Simulation summary

Calculations on an In atom (neighbours O at 2.01, 2.11, 2.16, 2.17 and 2.22 Å; nearest metal Ga at 2.93 Å; 5.87 Å from the defect) at an O vacancy holding one H (charge 0; as H on metal; the missing O was bonded to 1 In, 1 Ga and 1 Zn; nearest metals Ga at 1.7 Å, Zn at 2.2 Å, In at 2.3 Å, Ga at 2.8 Å and Ga at 3.3 Å) in a-InGaZnO4 (low density, 5.53 g/cc) with r2SCAN (remark: a learned potential made the glass; it may ionize in a larger cell; this form is never the stable one in HSE06) yield a site-projected s spin magnetisation (PAW sphere) of 0.007 electrons, a np↑ − np↓ within the atomic PAW sphere of 0.002 electrons and a local d spin magnetization in the PAW sphere of 0.001 electrons.